DFT results

r²SCAN predicts that Ag3PSe4 (space group Pmn21) has an average Bader volume per Ag atom of 22.0 Å^3, an average Bader volume per P atom of 15.4 Å^3 and an average Bader volume per Se atom of 28.4 Å^3.

r²SCAN predicts that hexagonal WRh3 (space group No. 194) has an average Bader volume per W atom of 13.1 Å^3 and an average Bader volume per Rh atom of 14.4 Å^3.

r²SCAN+rVV10 predicts that LuSeBr (space group Pmmn) has an average Bader volume per Lu atom of 14.3 Å^3, an average Bader volume per Se atom of 34.4 Å^3 and an average Bader volume per Br atom of 38.1 Å^3.

r²SCAN gives trigonal K3IrO5 (space group No. 152) an average Bader volume per K atom of 19.5 Å^3, an average Bader volume per Ir atom of 12.5 Å^3 and an average Bader volume per O atom of 16.9 Å^3.

r²SCAN+rVV10 predicts that tetragonal Ra2H2Po (space group No. 139) has an average Bader volume per Ra atom of 32.8 Å^3, an average Bader volume per H atom of 14.3 Å^3 and an average Bader volume per Po atom of 55.5 Å^3.

r²SCAN+rVV10 gives triclinic C10H12MnO4P (space group No. 2) an average Bader volume per Mn atom of 8.6 Å^3, an average Bader volume per H atom of 6.8 Å^3, an average Bader volume per C atom of 8.9 Å^3, an average Bader volume per P atom of 13.7 Å^3 and an average Bader volume per O atom of 19.2 Å^3.

r²SCAN predicts that orthorhombic Sr3(BO3)2 (space group No. 58) has an average Bader volume per Sr atom of 17.8 Å^3, an average Bader volume per B atom of 1.6 Å^3 and an average Bader volume per O atom of 17.2 Å^3.

r²SCAN gives monoclinic Rb2RuO2F4 (space group No. 12) an average Bader volume per Rb atom of 24.0 Å^3, an average Bader volume per Ru atom of 9.4 Å^3, an average Bader volume per O atom of 15.3 Å^3 and an average Bader volume per F atom of 14.5 Å^3.

r²SCAN predicts that monoclinic La3Ni4Si2 (space group No. 12) has an average Bader volume per La atom of 22.7 Å^3, an average Bader volume per Ni atom of 17.9 Å^3 and an average Bader volume per Si atom of 18.6 Å^3.

r²SCAN+rVV10 gives monoclinic La2CdCl8 (space group No. 12) an average Bader volume per La atom of 20.1 Å^3, an average Bader volume per Cd atom of 16.2 Å^3 and an average Bader volume per Cl atom of 29.4 Å^3.

r²SCAN gives rhombohedral In6Ga7 (space group No. 166) an average Bader volume per In atom of 24.6 Å^3 and an average Bader volume per Ga atom of 19.7 Å^3.

r²SCAN gives Cr4MnGa (space group C2/m) an average Bader volume per Cr atom of 13.1 Å^3, an average Bader volume per Mn atom of 13.2 Å^3 and an average Bader volume per Ga atom of 15.7 Å^3.

r²SCAN predicts that RhIrAsO6 (space group P-31c) has an average Bader volume per Rh atom of 12.1 Å^3, an average Bader volume per Ir atom of 11.8 Å^3, an average Bader volume per As atom of 6.1 Å^3 and an average Bader volume per O atom of 10.2 Å^3.

r²SCAN predicts that Au6Sn2Ge (space group C2/m) has an average Bader volume per Au atom of 22.4 Å^3, an average Bader volume per Sn atom of 20.0 Å^3 and an average Bader volume per Ge atom of 15.4 Å^3.

r²SCAN gives NaAg4F5 (space group I4/m) an average Bader volume per Na atom of 7.6 Å^3, an average Bader volume per Ag atom of 16.8 Å^3 and an average Bader volume per F atom of 12.5 Å^3.

r²SCAN predicts that trigonal Ta2Nb3Mo4 (space group No. 164) has an average Bader volume per Ta atom of 16.3 Å^3, an average Bader volume per Nb atom of 15.4 Å^3 and an average Bader volume per Mo atom of 18.1 Å^3.

r²SCAN gives Ti4ZnAlO2 (space group P-6m2) an average Bader volume per Ti atom of 11.1 Å^3, an average Bader volume per Zn atom of 18.7 Å^3, an average Bader volume per Al atom of 19.1 Å^3 and an average Bader volume per O atom of 10.1 Å^3.

r²SCAN predicts that triclinic Ag3V4O12 (space group No. 1) has an average Bader volume per Ag atom of 17.7 Å^3, an average Bader volume per V atom of 6.6 Å^3 and an average Bader volume per O atom of 13.3 Å^3.

r²SCAN gives Sr10MgRu4O20 (space group I4/m) an average Bader volume per Sr atom of 16.4 Å^3, an average Bader volume per Mg atom of 4.3 Å^3, an average Bader volume per Ru atom of 9.8 Å^3 and an average Bader volume per O atom of 13.6 Å^3.

r²SCAN gives Ho2Zn(SO4)2(TeO3)2 (space group P-1) an average Bader volume per Ho atom of 12.8 Å^3, an average Bader volume per Zn atom of 8.4 Å^3, an average Bader volume per Te atom of 18.9 Å^3, an average Bader volume per S atom of 3.5 Å^3 and an average Bader volume per O atom of 14.5 Å^3.

r²SCAN+U predicts that orthorhombic BiCu2O2(AsO4) (space group No. 62) has an average Bader volume per Bi atom of 18.5 Å^3, an average Bader volume per Cu atom of 10.7 Å^3, an average Bader volume per As atom of 7.4 Å^3 and an average Bader volume per O atom of 12.8 Å^3.

r²SCAN+rVV10 predicts that Cd5ZnBr12 (space group C2/m) has an average Bader volume per Cd atom of 16.8 Å^3, an average Bader volume per Zn atom of 11.7 Å^3 and an average Bader volume per Br atom of 34.1 Å^3.

r²SCAN predicts that TiNb (space group P21/m) has an average Bader volume per Ti atom of 14.4 Å^3 and an average Bader volume per Nb atom of 20.9 Å^3.

r²SCAN gives monoclinic Nb2S3 (space group No. 12) an average Bader volume per Nb atom of 13.1 Å^3 and an average Bader volume per S atom of 21.4 Å^3.